Calculated properties

Within LAK, a TiN(001)/a-Ta2O5/TiN(001) MIM stack with an additional O areal density of 5.2 nm⁻² (IF2) (remark: one small model of the interface; the same calculation in HSE06 failed its lab check on electron barriers) is found to have a p-type SBH, EF − E_VBM(oxide) of 2.16 eV.